DFT results

According to DFT-HSE06, Ca2Ir2Al in Immm has an electronic DOS in a window of about ±0.4 eV centered on the Fermi energy of 0.299 states/eV per atom.

At the DFT-r2SCAN level, a (1 0 1)-oriented tetragonal ZnAgZr₄ surface in P4/mmm (film thickness 9.4 Å) shows an average nearest-neighbour interatomic distance of 2.943 Å, a slab thickness between the outermost nuclei of 8.053 Å and a closest atom–atom distance of 2.850 Å.

At the DFT-HSE06 level, B_C in tetragonal CoHgC₄N₄S₄ in I4̄ (12.5% B doping) shows a calculated occupied-unoccupied gap of 1.563 eV, a net spin magnetic moment per cell of 7 Bohr magnetons and a highest spin magnetic moment among all atomic sites of 2.839 Bohr magnetons.

According to DFT-HSE06, a (0 0 1)-oriented monoclinic BiPdMg₄ surface in C2/c (film thickness 10.5 Å) has an electron work function of 3.6 eV.

According to AM05, LiMgPdSn-type SnCoFeTi has an electronic DOS in a window of about ±0.4 eV centered on the Fermi energy of 0.678 states/eV per atom, a spin polarization near EF of 40.42 % and a highest spin magnetic moment among all atomic sites of 0.702 Bohr magnetons.

At the DFT-PBEsol level, a (112̄0)-oriented trigonal NiPd surface in P3m1 (film thickness 6.6 Å) shows an average nearest-neighbour interatomic distance of 2.423 Å, a slab thickness between the outermost nuclei of 5.387 Å and a closest atom–atom distance of 2.303 Å.

According to DFT-PBEsol, V_P⁰ (site 2 of 5) in trigonal ordered In₀.₈₇₅Ga₀.₁₂₅P₀.₆₂₅As₀.₃₇₅ in P3m1 (48-atom simulation cell, with respect to the elemental phases) (remark: doubtful) has an energy of formation of 2.4 eV.

According to DFT-PBEsol, a (0 1 0)-oriented monoclinic ordered In₀.₂₅Ga₀.₇₅As₀.₂₅Sb₀.₇₅ surface in Cm (film thickness 5.5 Å) has a surface energy σ of 0.3 J/m^2.

At the HISS level, V_Zn⁰ (4-fold site) in monoclinic Zn₂Sn₃CdO₆ in Pm (supercell size: 24 atoms) shows a calculated widest DOS gap near the Fermi level EF of 1.458 eV and a calculated occupied-unoccupied gap of 1.458 eV.

At the rev-vdW-DF2 level, an isolated sheet of orthorhombic GST124 in Pbam (2 monolayers) shows an energy of cleavage of 0.4 J/m^2.

According to r2SCAN+rVV10, a (1 0 0)-oriented tetragonal NbTi₂C₂N surface in I4mm (film thickness 9.2 Å) has an electron work function of 3.6 eV.

According to DD-RSH-CAM, AgGaSe2O8 in C2/m has a calculated E_gap of 5.1 eV.

At the MACE-MPA-0 (machine-learned potential) level, monoclinic Ag₂Ca₃Ge₄ in C2/m shows a bulk modulus of 52 GPa.

At the DFT-r2SCAN level, an isolated sheet of triclinic ReNbS₄ in P1̄ (1 layer thick) (remark: doubtful: it includes the strain energy of another functional's geometry) shows an E_form of -0.9 eV/atom.

According to SevenNet-0 (machine-learned potential), monoclinic ordered Cs₀.₅Na₀.₅CdSb in C2/m has an average volume per atom of 35 Å³ per atom.

According to DFT-PBEsol, a (101̄0)-oriented hexagonal Sn₂In₃RhSc₃ surface in P6̄2m (film thickness 19.0 Å) has an electronic DOS in a window of about ±0.2 eV centered on the Fermi energy of 0.426 states/eV per atom.

At the rMGGAC level, a neutral C interstitial in Zr3Co2Cu3 in P31m (24-atom cell) shows an electronic DOS in a window of about ±0.4 eV centered on the Fermi energy of 0.713 states/eV per atom.

At the DFT-r2SCAN level, Sb substituting for Se in Pb2SeTe in R3m (1 in 7) (remark: doubtful) shows a net spin magnetic moment per cell of 0.499 Bohr magnetons and a highest spin magnetic moment among all atomic sites of 0.077 Bohr magnetons.

At the SevenNet-l3i5 (machine-learned potential) level, the (10-10) surface of HfV2B6 in P6/mmm (13.7 Å film) shows a surface energy σ of 2.8 J/m^2.

According to DFT-r2SCAN, tetragonal Ga₂Rh₂Sr in I4/mmm has an a-axis length of 4.365 Å and a lattice parameter c of 10.10 Å.

According to HISS, an isolated sheet of monoclinic SnVS₄ in P2/c (1 layer thick) (remark: doubtful: this k-mesh is coarse for a metal) has an IP of 7.0 eV.

At the DFT-HSE06 level, Sn substituting for Bi in Ba2SrNBi in P2/m (1 in 6) shows a calculated widest DOS gap near the Fermi level EF of 0.228 eV and a calculated occupied-unoccupied gap of 0.000 eV.

At the PET-OMat-S (machine-learned potential) level, tetragonal Al₈NiCoPt₂Ru₄ in I4/mmm shows an E_form of -0.8 eV/atom.

According to DFT-PBEsol, Al substituting for Ga in Ir2Ni5Ga in Fmmm (1 in 4) has an electronic DOS in a window of about ±0.4 eV centered on the Fermi energy of 1.349 states/eV per atom.

At the DFT (LDA) level, a (112̄0)-oriented rhombohedral ordered In₀.₆Ga₀.₄As₀.₄Sb₀.₆ surface in R3m (film thickness 8.8 Å) shows a CBM depth below vacuum of 4.1 eV.

At the r2SCAN+SOC level, the (101) surface of La4YSn3 in I4/mcm (11.1 Å film) shows a calculated E_gap of 0.0 eV.

At the DFT-r2SCAN level, Hf_Sc in monoclinic scandium digermanide in C2/c (sublattice concentration 1/10) shows a substitutional energy of 0.2 eV.

According to DFT (LDA), an isolated sheet of trigonal tin dioxide in P3̄m1 (2 monolayers) has a CBM effective mass of 0.30 m₀.

At the SOGGA level, a neutral Te interstitial in ScTe in P4/nmm (32-atom cell) shows an electronic DOS in a window of about ±0.4 eV centered on the Fermi energy of 0.681 states/eV per atom.

At the TM level, the (11-20) surface of HgZn4SeTe4 in R3m (8.6 Å film) (remark: doubtful: it includes the strain energy of another functional's geometry) shows a surface energy σ of 0.3 J/m^2.

According to MEAM (force field), a (0 0 1)-oriented monoclinic Ni₄Co₃Fe₂ surface in C2/m (film thickness 10.5 Å) has a surface energy σ of 2.1 J/m^2.

According to r2SCAN+rVV10, triclinic copper(II) tantalate in P1̄ (remark: not the ground state; doubtful) has a CBM effective mass of 2.30 m₀.